grain-boundary diffusion of Sb along the (10-11)[1-210] symmetric tilt boundary of hcp Ru | PBEsol (remark: the same calculation in r2SCAN missed its lab check) | substitutional Sb energy relative to the most stable Sb site there: 0.00 eV | energy of the Sb_Ru–V_Ru pair relative to the most stable Sb state there: 1.49 eV
the intermediate in the aqueous cleavage of the Ge-Si bond of GeH3-SiH3 (a cluster model of SiGe) by OH⁻ with N(CH3)4⁺, 3 further explicit waters, etchant at 1 mol/L, its parts already together, direct path with no adduct; at this point: with the bond broken and a new group on the center | B3LYP-D4/C-PCM | Ge-Si bond distance (bond to the leaving group): 4.338 Å | d(Ge–O) of the new bond: 1.827 Å | angle of the new bond relative to the bond to the leaving group: 44 degrees
clean TiN(100) surface after uptake of 8.4 I atoms/nm², reaction 1/2 I2(g) → I(surface), surface area of 0.71 nm² per cell | r2SCAN+rVV10 (remark: not checked against measurements) | mean differential reaction energy over the range from zero to this coverage: -1.35 eV | avg. reaction energy, initial coverage 5.6 nm⁻², final coverage as stated: -0.39 eV
unpassivated Si(100) with a p(2×2) buckled-dimer reconstruction, reaction H2O → OH* + H* (dissociative adsorption), in-plane supercell area of 1.18 nm² | transition-state theory on HSE06-D3(BJ)//r2SCAN+rVV10 (remark: r2SCAN+rVV10 missed its lab check on barriers; the path was followed in a higher electronic state) | log10 of the rate constant (s⁻¹) for reaction from the adsorbed state at 100 °C: 8.6 | log10 of the rate constant (s⁻¹) for reaction from the adsorbed state at 200 °C: 9.4 | log10 of the rate constant (s⁻¹) for reaction from the adsorbed state at 300 °C: 9.9 | log10 of the rate constant (s⁻¹) for reaction from the adsorbed state at 400 °C: 10.2
amorphous MgSiO3, one H2O molecule, at one cell's lowest site, centred 2.52 Å from the nearest atom of the undisturbed glass, closest contact H to O 1.73 Å | r2SCAN on r2SCAN+rVV10 geometries (remark: not checked against measurements; a learned potential made the glass; for the intact gas, which may also react with the glass) | solution energy E_sol (gas-phase reference, negative = bound): -1.23 eV
zinc-containing [1-10] symmetric tilt boundary Σ11(113) in bcc molybdenum, substituted for Mo, areal solute concentration 1.01 atoms/nm² | LAK + Landauer transport (remark: the same calculation in r2SCAN missed its lab check on pure metals' clean boundaries; may not be converged) | added area-specific resistance vs. the undoped boundary: 0.026 fΩ m² | RA: 0.936 fΩ m² | average reflection probability R: 52.4 % | area-normalized Landauer conductance: 0.5598 ×10¹⁵ S/m²
4H-SiC (space group P63mc), P on Si's site next to a vacancy of Si, on the hexagonal site of Si and the quasi-cubic site of Si, net spin 2 μB at charge +1 and 3 μB at charge 0, in a metastable form at charge +1 | r²SCAN (remark: the same atoms are lower as another defect; may be a broken-symmetry spin state; the spin is unsure; such values missed their lab check) | reorganization energy in charge state +1, from the optimized geometry of charge state 0: 0.24 eV | SHR in charge state +1, from the geometry of charge state 0: 3.5 | 1D effective phonon energy ħΩ, charge +1, +1/0 CCD: 54 meV | reorganization energy in charge state 0, from the optimized geometry of charge state +1: 0.23 eV | SHR in charge state 0, from the geometry of charge state +1: 3.5 | 1D effective phonon energy ħΩ, charge 0, +1/0 CCD: 53 meV
bare GaAs(110), surface Ga atom (bonded to 3 As, and to N of the adsorbate; 0.2 Å below the adsorbate-free surface's top heavy atom) beside intact adsorbed ZrCp(NMe2)3, coverage 0.74 per nm² | r2SCAN ΔSCF on r2SCAN+rVV10 geometries (remark: its lab check passed, but had no case like this) | gallium 2p3/2 core-electron binding energy shift (ΔCEBE) from the same level in the substrate: -0.21 eV | initial-state component of the Ga 2p3/2 binding energy shift with respect to the substrate line: -0.45 eV | final-state (screening) contribution to the Ga 2p3/2 binding energy shift from the substrate line: 0.24 eV
a-Hf0.5Zr0.5O2/a-SiO2 stack, O atom (bonded to 3 Zr at 2.02 to 2.12 Å; 2.8 Å from the defect's centre; 5.6 Å into the amorphous Hf0.5Zr0.5O2 from the interface) at interstitial H (charge -1; 3.0 Å into the amorphous Hf0.5Zr0.5O2 from the interface) in a stack | HSE06 (remark: one small model of the interface) | IAO atomic charge of oxygen in the electronic ground state: -0.75 e
aqueous cleavage of the Si-N bond of SiCl(OH)2-NHSiH3 (a cluster model of nitride with leftover Cl) by OH⁻ with N(CH3)4⁺, associative mechanism, 3 additional explicit waters, preformed etchant complex at 1 mol/L | ωB97M-V/C-PCM//B3LYP-D4 (remark: this method missed its lab check) | ΔGPC relative to isolated reactants (T = 25 °C): -66.7 kJ/mol
H-decorated O vacancy near the interface of amorphous La2O3 on amorphous SiO2, z = 1.8 Å into amorphous La2O3, with z = 0 at interface 1 | HSE06 (remark: one site in one model; the glass itself may hold the carrier; this method missed its lab check) | trap energy ET − EV for the +1/0 transition, with respect to the a-La2O3 valence band: 4.17 eV
aqueous reaction with reactants HOCl and SiH2(OH)(SbH2) and products HCl and SiH2(OH)(OSbH2), undissociated species, c = 1 mol/L, pure H2O as implicit solvent only | ωB97M-V/SMD//B3LYP-D4 (remark: checked against only a few measurements) | G(products) − G(reactants) at 25 °C: -339.5 kJ/mol | reaction electronic energy: -344.2 kJ/mol
elementary step P(CH3)2* → PCH3* + CH3* over Al/Cu-terminated CuAl2(101) (θ phase) | optB88-vdW//rev-vdW-DF2 (remark: not checked against measurements) | reaction energy E_rxn, non-interacting separate adsorbates: 0.05 eV
adsorbed Ti monomer on Ta(110) stretched biaxially by 3% | r2SCAN+rVV10 (remark: not checked against measurements; functionals disagree on its spin) | hopping diffusion barrier E_hop along the lowest-barrier direction: 0.272 eV
clean Cu(110) single-crystal surface, ordered monolayer of the thiol C6H6S (R-SH → RS* + ½ H2, R = phenyl), areal density 3.19 nm⁻², 2-molecule supercell | BEEF-vdW on rev-vdW-DF2 geometries (remark: not checked against measurements; without the metal adatoms that real thiolates bind; a thicker slab binds a little more weakly; a ring has leant over, and binds through its carbons) | average reaction energy per adsorbate (uncoated surface and gas as reference, negative = favourable): -1.26 eV
amorphous In-Ga oxide (In:Ga = 3:1), Ga atom (bonded to 4 O at 1.83 to 1.92 Å), defect-free, quenched sample 6 | HSE06 on r2SCAN geometries (remark: such values missed their lab check; a learned potential made the glass) | ⁷¹Ga QCC (C_Q): 16.1 MHz
H-covered InN(0001), reaction Al(CH3)3(g) + H* → Al(CH3)2* + CH4(g) (exchange with a surface group; the molecule's C atom bonds to the surface group's H atom, and the rest of the molecule stays on the surface) at a surface In atom, H on three top atoms in four, 1.30 nm² cell | HSE06-D3(BJ)//r2SCAN+rVV10 (remark: not checked against measurements; a carrier lies partly on the slab's underside; its electronic state is in doubt; the product isn't quite the equation's) | energy of reaction from isolated reactants to adsorbed products, before any product desorbs: -1.80 eV
a free-standing (100) film of 8 cation layers cut from anatase (I41/amd) TiO2, 2×1 cell, with 3 × (O added as a peroxide) on each face per 72 Å² cell | r2SCAN+rVV10 (remark: not checked against measurements) | d̄ of peroxide O bound to 2 cations at the film surface: 2.02 Å | average net Bader charge of peroxide oxygen bonded to 2 cations at the surface: -0.55 e | d̄ of peroxide O bound to 3 cations at the film surface: 2.15 Å | average net Bader charge of peroxide oxygen bonded to 3 cations at the surface: -0.65 e
InAs, Co on the In site, 1 × 10^20 defects per cm^3, each with charge -1 and 3 unpaired electrons, no phonon scattering by free carriers | PBEsol (partly with r2SCAN force constants) + T-matrix and Boltzmann transport (remark: the same calculation in r2SCAN missed its lab check on dopants that give free carriers; the defect's scattering is probably a little low; leaves out scattering by the defect's spin or reorientation; the host's gap nearly or wholly closes in this functional) | average rate of phonon scattering by defects at 0.5 THz: 0.068 ns⁻¹ | average rate of phonon scattering by defects at 1 THz: 2.5 ns⁻¹ | average rate of phonon scattering by defects at 1.5 THz: 33 ns⁻¹ | average rate of phonon scattering by defects at 2 THz: 54 ns⁻¹
HfZrO4 (space group Pc), Si on Hf's site next to W on Hf's site, polar orthorhombic phase, Hf and Zr in alternate (001) planes, charge 0, spin 1, about C1 symmetry, nucleus: W with 7 O at 1.97 to 2.37 Å, part of the defect and with the most spin | HSE06 (remark: transition-metal guests' couplings missed their lab check; much of the isotropic part may be the PAW potential's error; the PAW potential made test molecules' isotropic parts too large; the orbital term is left out, and may be large; the isotropic part lacks core polarization; in a test radical the isotropic part was over 25% off the all-electron value) | principal ¹⁸³W hyperfine coupling constant (smallest in magnitude): -155 MHz | ¹⁸³W hyperfine tensor principal value of intermediate magnitude: -184 MHz | largest-magnitude ¹⁸³W HFC principal component: -189 MHz
single nickel adatom on aluminum (111) subjected to 1.5% in-plane biaxial compression | RPBE (remark: the same calculation in r2SCAN+rVV10 missed its lab check on metal adatoms) | energy change on adsorbing an isolated atom on the surface (negative if bound): -3.606 eV
amorphous mixed oxide of indium, gallium and zinc in the atomic proportions 1:3:6, O atom (bonded to 1 Ga and 2 Zn; 3.88 Å from the defect) at an O vacancy (charge +2; the missing O was bonded to 1 Ga and 2 Zn; nearest metals Zn at 1.8 Å, Ga at 2.4 Å, Zn at 2.5 Å, Zn at 2.7 Å and Ga at 2.8 Å) | LAK on r2SCAN geometries (remark: such values missed their lab check; a learned potential made the glass; includes a lasting rearrangement of the glass) | ¹⁷O quadrupole coupling C_Q (eQV_zz/h): 4.14 MHz
W at the Σ7 (321)[-111] symmetric tilt grain boundary in fcc Rh, one solute atom per 0.81 nm² | PBEsol (remark: the same calculation in r2SCAN missed its lab check) | segregation energy at the preferred site with respect to the substitutional position in bulk Rh (negative = exothermic): -0.01 eV
gaseous MnCp(CO)2(OH2)⁺, doublet, cation of: aquadicarbonyl(cyclopentadienyl)manganese | ωB97X-D3(BJ) | ∠Cp–Mn–O: 126 degrees